Q: What does r²SCAN give for trigonal ordered Sc$_{0.5}$Al$_{0.5}$N in P3m1 (at the lattice parameters of AlGaN$_2$)?
A: The static dielectric constant ε$_0$ is 10.